DFT results

Compound  Symmetry  Case  Theory  Result  experiment
B2TaNbO8  I-4m2  -  SCAN  hole mass (harmonic mean over directions) 1.838 m_e  -
rhombohedral BiLaO6Sc2  R3  neutral Bi self-interstitial, 30-atom supercell  GGA-PBEsol  net spin moment of the cell 0.998 μB; largest spin moment on one atom 0.306 μB  -
tetragonal ClOY  -  (100) surface, 7.8 Å thick film  LDA  calculated band gap 4.6 eV  -
ScInN2  C2/m  -  PET-OMat-S (machine-learned potential)  lowest optical phonon at the zone centre (negative if imaginary) 106.3 cm⁻¹  -
wurtzite CdSe  -  -  PW91  calculated band gap 0.5 eV  band gap = 1.75 eV (wurtzite, 300 K)
In2CTe  R3m  (11-20) surface, 3.9 Å film  GGA-PBE  ionization energy 4.8 eV  -
GeNiPdSi  -  (100)-oriented film, approximately 8 Å thick, indexed in the ordered unit cell, with Zr on the outermost Ge sites  optB88-vdW  density of states within about 0.2 eV of the Fermi level 0.319 states/eV per atom  -
ordered Sn0.5Ge0.5CrTe3  -  nanosheet  revTPSS  calculated band gap 0.2 eV  -